Computed values

At the PBEsol level, orthorhombic AlAuZr (Amm2) (remark: doubtful: it relaxed to a cell whose proportions differ from the given one's by over 8%) shows a volume per atom of 18 Å³/atom. According to PBEsol, trigonal Re2PbO6 (P-31m) (remark: doubtful) has a compression modulus of 97 GPa.